{"formula": "amorphous HfO2 with 6.7 F per nm²", "case": "surface Hf atom (bonded to 7 O, and to F of the adsorbate; 3.8 Å below the adsorbate-free surface's top heavy atom) beside intact adsorbed BF3, coverage 0.84 per nm²", "xc": "PBEsol ΔSCF on r2SCAN+rVV10 geometries", "remark": "its lab check passed, but had no case like this; one small patch, and a learned potential made the glass; the surface is metastable, as it has a lower form; less sure for a transition metal in a compound", "XPS chemical shift of Hf 4f7/2 from the substrate component [eV]": 0.64}